Simulation summary

Q: What does rev-vdW-DF2 give for an Al(CH3)3I adsorbate on Al-terminated Al3Ta(110) bearing 8.6 C atoms nm⁻² (1.4 nm² surface supercell) (remark: the surface itself rearranges; the layer rearranges into a lower form than its reference; an adsorbate has partly split; the layer has a lower arrangement that the search missed; may include a further rebuilding of the surface)?
A: The adsorption-induced work function shift Δφ is -0.38 eV and the harmonic ν_max of the adsorbate is 3013 cm-1.

Q: What does r²SCAN+rVV10 give for N2H4/Ti(0001), clean surface (not dissociated, surface concentration 0.84E14 cm-2) (remark: the slab's magnetism is unchecked; the slab's magnetism is probably much exaggerated; at best metastable, as a reacted form is lower in r2SCAN+rVV10)?
A: The ΔWF on adsorption is -0.98 eV and the adsorbate spin magnetic moment from Hirshfeld partitioning (absolute value) is 0.32 μ_B.

Task: estimate the rev-vdW-DF2 result for N2H4 on O-precovered Ru(0001) (5.9 O/nm²) (1.02 nm² surface supercell).
Answer: adsorption-induced work function shift Δφ -1.44 eV

Task: estimate the rev-vdW-DF2 result for Al(N(CH3)2)3 adsorbed on Al-terminated θ-CuAl2(001) precovered with 2.2 acac per nm² (1.83 nm² cell, acac: acetylacetonate) (remark: the surface itself rearranges; the layer rearranges into a higher form than its reference, and a lower one may exist; the layer has a lower arrangement that the search missed).
Answer: adsorption-induced work function shift Δφ -0.50 eV and harmonic ν_max of the adsorbate 3067 cm-1